Calculated properties

At the PBEsol level, tetragonal Al₅Pd₄Co [P4/mmm, No. 123] shows a cell volume per atom of 14 Å^3/atom.
At the HSE06 level, orthorhombic SnMg₂O₄ [Cmc2₁, No. 36] shows a cell volume per atom of 11 Å^3/atom.
At the PBEsol level, cubic NpTe [Pm-3m, No. 221] shows a cell volume per atom of 25 Å^3/atom.
According to r2SCAN+D3(BJ), Ir5Cu2 [Immm] has a cell volume per atom of 13 Å^3/atom.
At the r2SCAN level, orthorhombic BiMgSr₂P [Cmc2₁, No. 36] shows a cell volume per atom of 31 Å^3/atom.
According to PBEsol, hexagonal AuLiC₂ [P-6m2, No. 187] (remark: doubtful) has a cell volume per atom of 16 Å^3/atom.
According to PBEsol+U, Zn3AsPO8 [P1] has a cell volume per atom of 12 Å^3/atom.
According to PBEsol, rhombohedral Ag₈LaTe₆ [R-3, No. 148] has a cell volume per atom of 25 Å^3/atom.
At the r2SCAN+D4 level, monoclinic Ca₂Sr₅ [C2/m, No. 12] shows a cell volume per atom of 52 Å^3/atom.
According to r2SCAN, CoPt2Ge4 [C2/m] has a cell volume per atom of 16 Å^3/atom.
According to OFR2, tetragonal MgBaO₂ [P4/nmm, No. 129] has a cell volume per atom of 15 Å^3/atom.
According to PBEsol, Cs3K2LiBi2 [R-3m] has a cell volume per atom of 42 Å^3/atom.